Computed values

r2SCAN with HSE06 band edges run on Re3B on top of ZnO(10-10) (remark: this method failed its lab check) finished: Ec − EF at the interface = -0.03 eV, EF − Ev at the interface = 2.53 eV
r2SCAN+rVV10 with HSE06 band edges run on I4/m Nb5Se4(110) on P-3m1 SrMg2Sb2(10-11) (remark: this method failed a lab check: a barrier's change between two metals on one substrate) finished: Ec − EF at the interface = 0.87 eV, EF − Ev at the interface = 0.43 eV
r2SCAN+rVV10 with HSE06 band edges run on Cr2AlC(0001) on RuSi(100) (remark: this method failed a lab check: a barrier's change between two metals on one substrate) finished: Ec − EF at the interface = 0.42 eV, EF − Ev at the interface = 0.27 eV
r2SCAN+rVV10 with HSE06 band edges run on Sm(0001) on SrSb2O6(11-20) (remark: this method failed a lab check: a barrier's change between two metals on one substrate; 4f levels left out) finished: Ec − EF at the interface = 0.50 eV, EF − Ev at the interface = 4.36 eV
r2SCAN+rVV10 with HSE06 band edges run on Fm-3m PrH2(110) on Pbcm PbO(100) (remark: this method failed a lab check: a barrier's change between two metals on one substrate; 4f levels left out) finished: Ec − EF at the interface = -0.01 eV, EF − Ev at the interface = 2.91 eV
r2SCAN+rVV10 with HSE06 band edges run on Ru5Si3(010) on BiNbO4(100) (remark: this method failed a lab check: a barrier's change between two metals on one substrate) finished: Ec − EF at the interface = 0.93 eV, EF − Ev at the interface = 3.22 eV
r2SCAN with HSE06 band edges run on NiSb2 on top of diamond(111) (remark: this method failed its lab check) finished: Ec − EF at the interface = 4.04 eV, EF − Ev at the interface = 1.26 eV
r2SCAN with HSE06 band edges run on NbS on Si(110) (remark: this method failed its lab check) finished: Ec − EF at the interface = 0.09 eV, EF − Ev at the interface = 1.03 eV
r2SCAN+rVV10 with HSE06 band edges run on TaIr3(100) on B4C(010) (remark: this method failed a lab check: a barrier's change between two metals on one substrate) finished: Ec − EF at the interface = 2.06 eV, EF − Ev at the interface = 1.72 eV
r2SCAN with HSE06 band edges run on Ta2Ni on top of Si(111) (remark: this method failed its lab check) finished: Ec − EF at the interface = 0.56 eV, EF − Ev at the interface = 0.56 eV
r2SCAN+rVV10 with HSE06 band edges run on TaRu(111) on Au2O3(110) (remark: this method failed a lab check: a barrier's change between two metals on one substrate) finished: Ec − EF at the interface = 1.01 eV, EF − Ev at the interface = 1.50 eV
r2SCAN with HSE06 band edges run on Pt2Si on top of Si(100), with Ge segregated at the interface (remark: this method failed its lab check) finished: Ec − EF at the interface = 0.58 eV, EF − Ev at the interface = 0.53 eV